First-principles data

Cu on the Al sublattice at the Σ5 (310)[001] symmetric tilt GB of Cu3Au-type Al3Sc, Al-site substitution at the loosest site, GB area per solute 1.06 nm² / DFT (r2SCAN) (remark: not checked against measurements) / impurity segregation energy with respect to a substitutional lattice site in bulk Al3Sc (negative if bound) -0.11 eV
S substituting for Sc at the coincidence interface of Al3Sc(111) with two sheets of graphene, substituting on the most compressed Sc site, one solute atom per 0.87 nm², matched at 3:16 surface cells, rotated by 30°, graphene strained by 1.8% and 1.8% / r2SCAN+rVV10 (remark: not checked against measurements; an idealized interface, with no sites tried inside the graphene; the solute relaxes over 1 Å off that site) / impurity segregation energy with respect to a substitutional lattice site in bulk Al3Sc (negative if bound) -0.92 eV
Sc replacing Al at the coincidence interface between Al3Sc(111) and Ru(0001), antisite density one per 0.87 nm², 3:13 coincidence cell, 16.1° rotation, Ru strained by 2.7% and 2.7% / RPBE (remark: not checked against measurements; an idealized interface, with no sites tried inside the Ru) / energy change on moving the solute from a substitutional site in bulk Al3Sc to the most stable segregation site -0.46 eV
Cl substituting for Al at the Al3Sc(111)/N-terminated TiN(111) coincidence interface, solute occupying the most compressed Al site, one per 0.87 nm², surface cells matched 1:4, rotated by 0°, TiN strained -3.4% and -3.4% / DFT (r2SCAN) (remark: not checked against measurements; an idealized interface, with no sites tried inside the TiN) / impurity segregation energy with respect to a substitutional lattice site in bulk Al3Sc (negative if bound) -0.88 eV